First-principles data

yttrium- and scandium-doped Pca2_1 ZrO2 with the two dopants on 6.25% and 6.25% of the cation sites respectively and 3.12% of the O sites vacant for charge compensation, fully relaxed (zero stress), one Zr28Y2Sc2O62 SQS realization, single ferroelectric domain, Voigt axes 1 ∥ long lattice vector and 3 ∥ P counted from fluorite by HSE06 hybrid DFT (remark: not checked against measurements; a more distorted form of the stress-free polar phase is lower) → elastic constant C44 73 GPa, elastic constant C55 61 GPa, elastic constant C66 95 GPa
gaseous SeMe(NHMe), name: methyl(methylamido)selenium by PBE0-D3(BJ)//ωB97X-D3(BJ) (remark: not checked against measurements) → vertical ionization energy 8.38 eV, adiabatic ionization energy 7.40 eV
amorphous In-Ga oxide (In:Ga = 1:1), O atom (bonded to 2 In and 1 Ga; 2.87 Å from the defect) at an O vacancy holding two H (charge 0; as two H on metals; the missing O was bonded to 2 In and 1 Ga; nearest metals Ga at 1.9 Å, In at 2.1 Å, In at 2.2 Å, Ga at 3.6 Å and In at 3.7 Å) by r2SCAN meta-GGA (remark: not checked against measurements; a learned potential made the glass; with the core hole its sign may differ) → initial-state O 1s binding-energy shift (relative to its element's mean in the defect-free film) -0.11 eV, initial-state O 1s binding-energy shift (relative to the same atom without the defect) 0.06 eV
β-Ga2O3 (space group C2/m), interstitial Ga, charge +2, spin 1/2, about Cs symmetry, nucleus: O with 4 Ga at 1.90 to 2.12 Å, 1.9 Å from the atom with the most spin, mean of 2 alike by HSE06 hybrid DFT (remark: this charge is never the stable one) → net p spin on the atom (in its PAW sphere) 0.047 electrons
bcc molybdenum (110) junction with an approximately 10 Å thick melt-quenched W2C film at the interface, small samples, N = 3, lowest-energy one taken, film stack named from the bottom layer upward, close-packed directions parallel by RPBE (remark: the same calculation in r2SCAN missed its lab check; a learned potential made the glass; the film has reacted with the leads) → rigid work of separation (at the weakest rigid cut) 5.07 J/m², relaxed work of separation (at the weakest rigid cut) 4.11 J/m², rigid work of separation (between the lower Mo and the W2C) 5.94 J/m², rigid work of separation (between the W2C and the upper Mo) 5.83 J/m²
gas-phase HfCl2(NH2) fragmentation yielding HfCl2 and NH2 by CCSD(T)//ωB97X-D3(BJ) (remark: not checked against measurements; spin-contaminated) → bond dissociation energy at 0 K 4.48 eV
low-density a-InGaZnO4 (ρ = 5.24 g/cm³), O atom (bonded to 1 In, 1 Ga and 1 Zn; 3.69 Å from the defect) at an O vacancy (charge +2; the missing O was bonded to 1 In, 1 Ga and 1 Zn; nearest metals In at 2.5 Å, Zn at 2.7 Å, Ga at 2.8 Å, Zn at 3.0 Å and In at 3.1 Å) by r2SCAN meta-GGA (remark: such values missed their lab check; a learned potential made the glass) → quadrupole coupling C_Q of ¹⁷O 4.42 MHz, field-gradient asymmetry η 0.75
an isolated pair of neutral S and Nb atoms, lowest electronic state found, head-on collision, by centre-of-mass energy by scalar-relativistic MP2 (remark: not checked against measurements) → distance of closest approach (at 1 eV) 1.627 Å, distance of closest approach (at 3 eV) 1.579 Å, distance of closest approach (at 10 eV) 1.464 Å, distance of closest approach (at 30 eV) 1.281 Å, distance of closest approach (at 100 eV) 1.026 Å, distance of closest approach (at 300 eV) 0.784 Å